DFT results

hybrid DFT (HSE06) predicts that a neutral phosphorus vacancy (site 3 of 3) in Al5 As3 Ga1 P3 (space group Pmm2) (calculated in a cell of 24 atoms) has a calculated largest gap near EF of 1.056 eV and a calculated ε(lowest unoccupied) − ε(highest occupied) of 0.000 eV.
SevenNet-0 (machine-learned potential) predicts that Ba2 O7 Sr1 Ti2 (space group Cmmm) has a volume per atom of 14 A^3/atom.
r2SCAN+D3(BJ) predicts that a germanium substitutional on arsenic (next to 1 Al and 3 Ga) in Al2 As3 Ga1 (space group P3m1) (sublattice concentration 1/12) (remark: doubtful) has a total magnetization of the cell of 0.477 μ_B and a highest spin magnetic moment among all atomic sites of 0.051 μ_B.
PBEsol+SOC predicts that the Cd2 Eu1 Sb2 (0001) surface (space group P-3m1) (14.9 Å slab) has a highest spin magnetic moment among all atomic sites of 6.572 μ_B and a magnitude of the largest atomic orbital magnetic moment of 0.225 μ_B.
hybrid DFT (HSE06) gives Al substituting for Ge (site 4 of 5) in SnGe5Te6 (space group Cm) (1 in 15) (remark: doubtful: it includes the strain energy of another functional's geometry) a substitution energy of -0.1 eV.
TM gives In1 Pd5 Sc6 (space group C2/m) an average DOS within approximately ±0.4 eV of the Fermi level of 0.721 states/eV per atom.
TPSSh gives Ge1 In2 N4 Zn1 (space group Fmm2) a calculated energy gap of 1.1 eV.
hybrid DFT (HSE06) gives the Al1 Ru4 Ta3 (11-20) surface (space group R-3m) (4.4 Å slab) an average DOS within approximately ±0.2 eV of the Fermi level of 0.455 states/eV per atom.
DFT (PBEsol) predicts that the (101) surface of CeRuSiH (space group P4/nmm) (10.7 Å film) has a net magnetization of 0.1 μB/atom.
r2SCAN-L gives a rhenium substitutional on aluminum (site 2 of 2) in D022 VAl3 (sublattice concentration 1/27) a substitution energy of 1.5 eV.
r2SCAN+D3(BJ)-ATM predicts that a tin substitutional on germanium in Ge1 Mg2 O4 (space group Fd-3m) (sublattice concentration 1/8) has a substitution energy of 0.7 eV.
DFT (r2SCAN) predicts that the Cu6 Ni1 Pt1 (010) surface (space group C2/m) (7.3 Å slab) has a vacuum work function of 4.8 eV.
DFT (r2SCAN) gives the Gd2 O2 Te1 (101) surface (space group I4/mmm) (3.7 Å slab) an IP of 3.7 eV.
SevenNet-l3i5 (machine-learned potential) predicts that Co3 Ge1 Mn2 (space group Cmmm) has a formation energy from the elements of -0.1 eV atom⁻¹.
WC predicts that an iodine substitutional on tellurium (site 2 of 2) in a sheet of ordered MoS1.4Se0.2Te0.4 (dopant: I, 25%) has a calculated largest gap near EF of 1.086 eV and a calculated ε(lowest unoccupied) − ε(highest occupied) of 0.000 eV.
MS-PBEl gives a neutral arsenic vacancy in As1 Au1 Sr1 (space group P63/mmc) (calculated in a cell of 24 atoms) (remark: doubtful) a total magnetization of the cell of 0.485 μ_B and a highest spin magnetic moment among all atomic sites of 0.020 μ_B.
rVV10 predicts that At3 In1 (space group C2/m) has a formation energy from the elements of -0.5 eV atom⁻¹.
hybrid DFT (HSE06) gives In1 Rh5 Sc4 (space group P4/mmm) a calculated energy gap of 0.0 eV.
optB88-vdW gives ordered MoVS2.5Te1.5 (space group P3m1) an average DOS within approximately ±0.4 eV of the Fermi level of 0.401 states/eV per atom, a spin polarization near EF of -22.40 % and a highest spin magnetic moment among all atomic sites of 0.771 μ_B.
DFT (PBEsol) gives Ga1 Sc1 Ta1 (space group P4/nmm) a formation energy from the elements of -0.4 eV atom⁻¹.
hybrid DFT (HSE06) gives neutral antisite aluminum on the palladium sublattice (12-fold site) in Al1 Pd2 Pt1 (space group Fmmm) (relative to the pure elements, supercell of 32 atoms) (remark: doubtful: it includes the strain energy of another functional's geometry) an E_f of -1.5 eV.
SG4 predicts that a neutral H interstitial in Nb2IrSi2 (space group C2/m) (30-atom cell, from the pure elements) (remark: doubtful: it includes the strain energy of another functional's geometry) has an E_f of -0.1 eV.
DFT (LDA) predicts that Cu1 Ni2 W1 (space group P4/mmm) has a formation energy from the elements of 0.0 eV atom⁻¹.
DFT (r2SCAN) gives CaLaPTe (space group R3m) an electron effective mass of 0.40 mₑ.
DFT (PBEsol) gives an iron substitutional on vanadium in O4 Ti1 V1 (space group Pca21) (sublattice concentration 1/8) (remark: doubtful: the moment doesn't fit the electron count, so bands are partly filled on this k-mesh) a total magnetization of the cell of 10.28 μ_B and a highest spin magnetic moment among all atomic sites of 3.632 μ_B.
DFT (PBEsol) gives a (101)-oriented slab of Au1 Fe2 Zr3 (thickness ≈ 9 Å, indices referred to the ordered cell) an a-axis lattice constant of 3.083 Å, a cell length b of 10.91 Å, a mean distance to the closest neighbouring atom of 2.605 Å and a thickness t measured between outermost atomic centres of 7.255 Å.
PBEsol+DMFT predicts that a neutral zinc vacancy in Co2 Zn1 Zr3 (space group P4/mmm) (calculated in a cell of 24 atoms) has a long-time d-shell moment in the paramagnet (maximum over sites) of 0.699 μ_B and a maximum equal-time d-shell moment of 1.554 μ_B.
HSEsol gives Br5 In2 K3 (space group I4/mmm) an electron effective mass of 0.36 mₑ.
MACE-MPA-0 (machine-learned potential) gives a gallium substitutional on germanium in Ag2 Ge1 La1 Sn1 (space group I4mm) (sublattice concentration 1/5) a substitution energy of -0.1 eV.
DFT (PBEsol) gives the ordered Ca2NCl0.5I0.5 (11-20) surface (space group R-3m) (5.5 Å slab) an electron affinity χ of 2.3 eV.
DFT (PBEsol) predicts that ordered Fe3Al1.5In0.5Si3 (space group P1) has a calculated energy gap of 0.2 eV.
hybrid DFT (HSE06) gives the ordered Cd0.2Hg0.8Se0.2Te0.8 (100) surface (space group Imm2) (9.1 Å slab) (remark: doubtful: it includes the strain energy of another functional's geometry) a surface formation energy of 0.1 J m-2.